a Zr₂PdAl₂(100) slab (P4/mbm) (19.4 Å thick) was studied in r2SCAN, where its mean nearest-neighbor separation equals 2.625 Å, its distance between the top and bottom atomic planes of the slab equals 18.35 Å and its closest atom–atom distance equals 2.457 Å. CdHgZn₂Se₄ (Pm) was studied in HSE06, where its formation enthalpy equals -0.69 eV atom⁻¹.